Simulation summary

InP, substitutional Ga on the In site (Ga<sub>In</sub>)
functional: hybrid DFT (HSE06)
closest gallium–phosphorus distance, charge state 0: 2.41 angstrom
displacement of Ga from the lattice site in charge state 0: 0.01 angstrom